skippenite (Bi2Se2Te)
functional: HSE06+D3
onset energy of strong light absorption (abs. coeff. 10/μm): 1.805 eV
R(589 nm): 53.43 %
refractive index n (λ = 589 nm): 5.937
extinction coefficient k at 589 nm: 1.694
refractive index n (λ = 193 nm): 0.902
extinction coefficient k at 193 nm: 1.606